cubic thulium stannate (Fd-3m, cubic), Mössbauer signal from 119Sn nuclei | DFT (r2SCAN) | chemical isomer shift of tin relative to SnO2 or CaSnO3: 0.12 mm/s | QS(Sn): -0.91 mm/s | principal component of the electric field gradient at the tin site: 11.0 ×10²¹ V/m² | asymmetry parameter η of the Sn EFG tensor: 0.00
triclinic Mn2O6SnTl (P1, triclinic) | r2SCAN+U shifted to the HSE06 gap | n(0): 2.39 | ε_∞: 5.69 | n(589 nm): 3.13 | optical anisotropy Δn in the long-wavelength limit: 0.250 | Δn(589 nm): 1.024 | direct absorption onset at α = 1 μm⁻¹: 1.78 eV
monoclinic C12H12B2N4 (P2_1/c, monoclinic) | r2SCAN+rVV10 shifted to the HSE06 gap | refractive index at 589 nm for light polarized along b: 1.67 | RI at 589 nm (vibration direction 20° from a): 1.88 | refractive index (589 nm, 20° from c): 2.32
triclinic Br8In2Ta (P-1, triclinic) | r2SCAN+rVV10 | mean atomic volume: 32.4 A^3/atom
monoclinic AgCa2Ga2 (C2/m, monoclinic) | DFT (r2SCAN) | calculated bandgap: 0.00 eV
monoclinic AuHf2Pd6 (C2/m, monoclinic) | DFT (r2SCAN) | imaginary dielectric function ε_2 (interband only) at 0.5 eV: 46 | imaginary dielectric function ε_2 (interband only) at 0.75 eV: 32 | imaginary dielectric function ε_2 (interband only) at 1 eV: 26 | imaginary dielectric function ε_2 (interband only) at 1.25 eV: 25 | imaginary dielectric function ε_2 (interband only) at 1.5 eV: 23 | imaginary dielectric function ε_2 (interband only) at 2 eV: 20
ScMgHf (P4/nmm) | DFT (r2SCAN) | intraband plasma frequency: 3.17 eV | Fermi-surface rms average of v_F: 3.61 ×10⁵ m/s | ρ_0 × λ: 19.1 ×10⁻¹⁶ Ω m² | lowest plasma frequency ω_p: 1.80 eV | largest intraband plasma frequency: 3.67 eV | best-axis ρλ: 14.1 ×10⁻¹⁶ Ω m²
perovskite samarium nickelate (Pnma, orthorhombic) | r2SCAN+U | mean Bader charge on samarium atoms: 2.21 e | mean Bader charge on nickel atoms: 1.43 e | mean Bader charge on oxygen atoms: -1.22 e